Computed values

CoTe (P63/mmc) by r2SCAN => misfit strain for the best simple symmetry-preserving match to Ni(111) 5.9 %